Calculated properties

Formula	Space group	System	Method	Result
ZrNBr	Pmmn	-	HSE06	calculated bandgap energy 2.9 eV
Sr2MnSbO6	I4/m, tetragonal	-	PBE	V/N 13 A^3/atom
LiCoTiO4	Imma	-	r²SCAN+U	V/N 10 A^3/atom
rubidium molybdenum telluride RbMo3Te3	P6_3/m, hexagonal	-	r²SCAN+rVV10	V/N 28 A^3/atom
CoMnO3	C2/m	-	r²SCAN	formation enthalpy -1.7 eV/atom
lithium silver sulfide LiAg3S2	Pccm, orthorhombic	-	r²SCAN+rVV10	V/N 21 A^3/atom
Na2ZnO2	Ibam	-	r²SCAN+U	mass per unit volume 3.64 g/cm^3; energy relative to competing phases 30 meV per atom
cobalt nickel boride CoNi2B3	Cmcm, orthorhombic	-	r²SCAN	largest local moment 0.37 Bohr magnetons; net magnetization 0.00 T; Fermi-level spin polarization magnitude 0.0 %; energy gain of the FM state over the most stable alternative spin configuration -4 meV per magnetic atom
chromium titanium oxide Cr2TiO5	C2/c, monoclinic	-	r²SCAN+U	mass per unit volume 4.72 g/cm^3; energy relative to competing phases 55 meV per atom
Cs2V2HBr5	Amm2, orthorhombic	-	r²SCAN+U	formation enthalpy -1.4 eV/atom
lithium orthothiostannate (Li4SnS4)	C2/c, monoclinic	ion: Li, by: vacancy, directions: 1	a learned potential (on structures that it relaxed and DFT didn't)	ML-potential V_Li hopping barrier E_mig for the easiest percolating pathway 0.19 eV
rubidium aluminum chromium fluoride Rb2AlCrF6	Fm-3m, cubic	-	r²SCAN+U	calculated bandgap energy 0.4 eV